Simulation summary

According to r²SCAN, diffusion of the pair of substitutional C and a vacancy on Si sites along the (101) twin boundary in MnP-type NiSi (remark: not checked against measurements) has a segregation energy from the same defect in bulk NiSi (negative if bound) of -0.24 eV.